First-principles data

CaLaMnNbO6 [Pc] by HSE => calculated bandgap energy 3.9 eV
Y₂AgZn₄Al₃ [P4̄m2] by r²SCAN => avg. Bader charge (Y) 1.65 e, avg. Bader charge (Ag) -0.78 e, avg. Bader charge (Zn) -1.18 e, avg. Bader charge (Al) 0.73 e
YGaAl [Pnma] by r²SCAN => n(Al 3p) per atom summed over filled states 2.1, mean energy of the filled aluminum 3p states measured from the Fermi level -3.25 eV
Ba(OH)Cl·4H₂O [P1̄] by r2SCAN+rVV10 => electron band mass 0.53 m_0
La₃IrPd₂ [Cmmm], Ir-193 Mossbauer data by r²SCAN => Ir isomer shift relative to Ir metal 2.43 mm/s
AgAu₄Sn [C2/m] by r²SCAN => density of electronic states at ε_F 0.25 per eV per atom
V3PtN [Pmmm] by r²SCAN => average Bader volume of V 10.0 Å³, average Bader volume of Pt 21.1 Å³, average Bader volume of N 9.4 Å³
Sc₂Cu₂In [P4₂/mnm] by r²SCAN => density of electronic states at ε_F 0.75 per eV per atom
Na₂HgSnCl₆ [R3] by r2SCAN+rVV10 => calculated min. direct gap (incl. SOC) 2.27 eV
Ca(O₂)₂ [P2/m] by r2SCAN+rVV10 => average Bader volume of Ca 11.2 Å³, average Bader volume of O 13.8 Å³
La₂CuGeN [P2₁/m] by r²SCAN => unscreened Drude plasma frequency ħω_p 2.06 eV, minimum principal-axis bare plasma energy ħω_p,min 1.28 eV, lowest plasmon energy ħω_pl 12.96 eV, solar-weighted absorptance of an optically thick sample 59 %, luminous transmittance of a 10 nm thick film 42 %, spectral width of the indefinite-permittivity range 0.00 eV
ScNi6B4 [I-42m] by r²SCAN => average Bader volume of Sc 9.2 Å³, average Bader volume of Ni 11.0 Å³, average Bader volume of B 7.1 Å³
MoCoP [P6̄2m] by r²SCAN => unsigned quadrupole coupling constant (QCC) of Co 10.3 MHz, frequency of the uppermost Co NQR line 2.19 MHz
Y8Ge3PSe3 [R-3m] by r2SCAN+rVV10 => bulk resistivity times mean free path along the axis where the product is largest 45.7 ×10⁻¹⁶ Ω m²
FeRhPdCu [F4̄3m] by r²SCAN => n(Cu 3d) per atom summed over filled states 9.7, mean energy of the filled copper 3d states measured from the Fermi level -2.23 eV
TbCrO₄ [I4₁/a] by r2SCAN+U shifted to the HSE06 gap => ordinary refractive index at 589 nm 2.35, c-axis refractive index at 589 nm 2.23
LaZrFe₂Ge₂C [Cm] by r²SCAN => avg. Bader charge (La) 1.45 e, avg. Bader charge (Zr) 1.70 e, avg. Bader charge (Fe) 0.29 e, avg. Bader charge (Ge) -1.02 e, avg. Bader charge (C) -1.68 e
Pt₂Au₃Zn₄ [C2/m] by r²SCAN => average interband dielectric loss factor ε″ over the 800–2500 nm band 29
Nb₂Fe [I4/mcm] by r²SCAN => incompressibility 178 GPa
PbAcTaO6 [P-31c] by r²SCAN => electron band mass 0.62 m_0
YRuIrGa₂ [I4̄m2], Ru-99 Mossbauer data by r²SCAN => Ru isomer shift relative to Ru metal -0.45 mm/s, quadrupole coupling eQV_zz at the Ru site 0.60 mm/s, EFG tensor eigenvalue V_zz for Ru 7.71 ×10²¹ V/m², electric field gradient asymmetry η at the ruthenium nucleus 0.00
Fr₂NaSb [P6₃/mmc] by r2SCAN+rVV10 => hull distance 0.0 meV/atom, D_calc 5.21 g/cm³, ΔE_f with SOC -0.523 eV per atom
Zr₂Co [Pnma] by r²SCAN => plasma energy ħω_p 3.14 eV, root mean square (RMS) electron velocity on the Fermi surface 3.00 ×10⁵ m/s, ρ_0λ product 16.4 ×10⁻¹⁶ Ω m², smallest intraband plasma frequency 2.37 eV, max. plasma freq. 3.69 eV, ρ_0λ along the best axis 12.8 ×10⁻¹⁶ Ω m²
Heusler CuAuZn₂ [Fm3̄m] by r²SCAN => minimum Au–Zn interatomic distance 2.64 Å, minimum Cu–Zn interatomic distance 2.64 Å